amorphous SiO$_2$ with 4.1 OH/nm², band of the symmetric Si-O stretch of O bonded to C and Si (mixed with the symmetric Si-O stretch of O bonded to two Si; one mode per cell) at the reacting site after the step O-H* + SiPh(OMe)3 → O-SiPh(OMe)2* + MeOH, 1.5 nm² surface cell by DFT-PBEsol (remark: such values missed their lab check in r2SCAN+rVV10; one small patch, and a learned potential made the glass; the product may have lower forms) -> harmonic vibrational frequency 765 cm⁻¹